At the r²SCAN+rVV10 level, rhombohedral intermetallic Pd2AuBi4 [R-3m] shows a compression modulus of 90 GPa. At the r2SCAN level, MgPt2 [C2/m] shows a compression modulus of 179 GPa. According to r²SCAN+rVV10, monoclinic strontium zinc indium nitride (Sr2ZnInN) [P2_1/m] has a compression modulus of 41 GPa. At the r²SCAN+rVV10 level, hexagonal InK6Te4Cl [P6_3mc] shows a compression modulus of 16 GPa.